[MACE-MPA-0+D3(BJ) (machine-learned potential)] K2OsO2Br3Cl (space group Fmm2, no. 42) (remark: doubtful: the cell and its end members may not have kept one structure): ΔE_mix vs. I4/mmm K2OsO2Cl4 and I4/mmm K2OsO2Br4 = 0.347 meV/atom